Computed values

According to HSE06, monoclinic (P21/c) Hf0.5Zr0.5O2 with Y on 12.5% of the cation sites, Ge on 6.25% of the cation sites and compensating vacancies on 3.12% of the O sites (stress-free, one quasi-random Hf13Zr13Y4Ge2O62 cell) has a mean static k value at fixed strain of 17.6, a lowest principal static dielectric constant at constant strain of 15.4, a middle eigenvalue of the static dielectric tensor at fixed strain of 18.1 and a largest principal static εr at constant strain of 19.5.

At the r²SCAN level, polar orthorhombic (Pca21) Hf0.5Zr0.5O2 with Sc on 12.5% of the cation sites and compensating vacancies on 3.12% of the O sites ((001) film at 0% biaxial strain, one quasi-random Hf14Zr14Sc4O62 cell) (remark: not checked against measurements) shows a mean static k value at fixed strain of 26.6, a static dielectric constant normal to the film at fixed strain of 34.2, an orientationally averaged ε∞ of 4.78, a static k value along the long a-axis at fixed strain of 20.4, a static dielectric constant along b at fixed strain of 25.3 and a static k value along the polar c axis at fixed strain of 34.2.

At the HSE06 level, polar orthorhombic (Pca21) Hf0.5Zr0.5O2 with V on 12.5% of the cation sites and compensating vacancies on 3.12% of the cation sites (stress-free, one quasi-random Zr14Hf13V4O64 cell) (remark: the polar phase is strongly distorted; linear only in small fields) shows a mean static k value at fixed strain of 28.9, a static k value along the long a-axis at fixed strain of 21.2, a static dielectric constant along b at fixed strain of 33.5 and a static k value along the polar c axis at fixed strain of 32.2.

According to PBEsol, monoclinic (P21/c) HfO2 with Gd on 12.5% of the cation sites, Ge on 6.25% of the cation sites and compensating vacancies on 3.12% of the O sites (stress-free, one quasi-random Hf26Gd4Ge2O62 cell) (remark: a more distorted form of the stress-free monoclinic phase is lower) has a mean static k value at fixed strain of 18.0, a lowest principal static dielectric constant at constant strain of 15.7, a middle eigenvalue of the static dielectric tensor at fixed strain of 18.3 and a largest principal static εr at constant strain of 20.0.

At the PBEsol level, Zr-doped rutile TiO2 (1 Zr replacing Ti in 8 formula units) (film with 0% biaxial strain in the (001) plane, C2/m symmetry, ideal rutile frame with a ≤ b, single-domain state at constant strain and 0 K) (remark: the same calculation in r2SCAN+rVV10 missed its lab check; undoped rutile TiO2 comes out much too soft) shows a directionally averaged static relative permittivity εr of 235, an out-of-plane static κ of 314, a static relative permittivity along the a axis of 195, a b-axis static dielectric constant of 195 and a static dielectric constant along c of 313.

At the PBEsol level, HfO2:Mg (6.25 cat%) in the monoclinic P21/c phase with compensating V_O on 3.12% of sites (in-plane lattice fixed to the polar phase's (111) plane at 0% biaxial strain, most stable orientation of this phase, one Hf30Mg2O62 special quasirandom structure) (remark: not checked against measurements; the monoclinic phase is strongly distorted) shows a mean static k value at fixed strain of 24.4, an εr,⊥ (static, clamped), long axis ~55° and twofold axis ~55° to the film's normal, normal within its acute angle of 21.1, an orientationally averaged ε∞ of 4.81, a lowest principal static dielectric constant at constant strain of 16.2, a middle eigenvalue of the static dielectric tensor at fixed strain of 22.4 and a largest principal static εr at constant strain of 34.7.

At the PBEsol level, polar orthorhombic Hf0.5Zr0.5O2 (space group 29) with cation-site Ga at 12.5% and compensating O vacancies on 3.12% of the O sublattice ((111) thin film under 0% biaxial strain, one quasirandom Hf14Zr14Ga4O62 supercell) (remark: not checked against measurements) shows a mean static k value at fixed strain of 25.4, a static dielectric constant normal to the film at fixed strain of 27.4, an orientationally averaged ε∞ of 5.15, a static k value along the long a-axis at fixed strain of 20.9, a static dielectric constant along b at fixed strain of 25.9 and a static k value along the polar c axis at fixed strain of 29.4.

At the HSE06 level, tetragonal P42/nmc Hf0.5Zr0.5O2 with Fe substituting 18.8% of the cation sites and charge-compensating vacancies on 4.69% of the O sites (zero stress, one Hf13Zr13Fe6O61 special quasirandom structure (SQS)) (remark: the same calculation in r2SCAN+rVV10 missed its lab check; the tetragonal cell is distorted, and is tetragonal only on average) shows a mean static k value at fixed strain of 28.2, a lowest principal static dielectric constant at constant strain of 21.5, a middle eigenvalue of the static dielectric tensor at fixed strain of 27.9 and a largest principal static εr at constant strain of 35.2.